Simulation summary

Calculations on the Ca-Ga-Al compound CaGa3Al (space group #107) with LDA+SOC (remark: doubtful: it includes the strain energy of another functional's geometry) yield an E_form of -0.4 eV per atom. With r2SCAN, we obtain for the (110) surface plane of Ti-W-Zn compound Ti3W2Zn (space group #123) (4.5 Å film) a surface energy of 2.4 J/m^2. With HSE06, we obtain for a (10-10) surface slab of V-W compound V2W (about 11 Å thick ({211} on the underlying cubic axes), with Nb for the outermost V) a calculated energy gap of 0.0 eV. Calculations on the ordered Ta0.5Nb0.5W0.5Mo0.5 (110) surface (space group #216) (6.8 Å film) with rMS-RPBEl yield a work function of 4.6 eV. With PBEsol, we obtain for the (010) surface of wolframite-type ScNbO4 (space group P2/c) (17.0 Å film) an E_vac − E_VBM of 7.1 eV. Calculations on the Rh-Pd-In compound RhPd2In6 (space group #164) with MS1 yield a density of states N(E) averaged over approximately E_F ± 0.2 eV of 0.421 states/eV per atom. Calculations on substitutional Au on the W site (Au(W)) in hP12-WB2 (25% Au) with r2SCAN yield a ⟨d⟩ from the doped site to its 10 NNs of 2.616 Å and a relative change in mean atomic volume of 4.695 %. With PET-MAD-S 1.6 (machine-learned potential), we obtain for the lead tin sulfide Pb3SnS4 (space group #11) an E_form of -0.6 eV per atom. Calculations on Ag2ZnSiTe4 (space group I-42m) with HSE06 yield a calculated width of the largest electronic gap close to E_F of 1.030 eV and a calculated E_LUMO − E_HOMO of 1.030 eV. With MACE-MPA-0+D3(BJ) (machine-learned potential), we obtain for a neutral Al vacancy defect (Vac(Al)) (site 1 of 2) in ZnAl4GeN6 (space group #8) (36-atom cell, from the pure elements) an E_f of 7.7 eV. Calculations on Sr2Cu4GeAs3 (space group #21) with PBEsol (remark: doubtful: it relaxed to a cell whose proportions differ from the given one's by over 8%) yield a density of states N(E) averaged over approximately E_F ± 0.4 eV of 0.309 states/eV per atom. With r2SCAN, we obtain for the TlNbOF4 (100) surface (space group #5) (9.3 Å film) a surface energy of 0.1 J/m^2.